[DFT-PBEsol] As1 Cr1 In1 O6 (space group P312) (remark: doubtful: the cell and its end members may not have kept one structure): mixing energy relative to In2CrO6 and As2CrO6 in the P-31m structure = -32.55 meV per atom